First-principles data

Task: estimate the r²SCAN+rVV10 result for K2MgZr2Se6 in C2/m.
Answer: highest phonon frequency 281 cm-1, highest longitudinal phonon frequency at gamma 281 cm-1, mean phonon frequency 141 cm-1, Debye temperature of the mean phonon frequency 270 K, widest phonon gap 0 cm-1 and zero point energy 26.2 meV/atom

Q: What does r²SCAN+rVV10 give for Cu2Ga2Te3S in C2?
A: The volume is 24.5 Å³/atom.